Simulation summary

At the r2SCAN level, Ni3In2Sn (P6/mmm) shows a volume of 17 Å³/atom.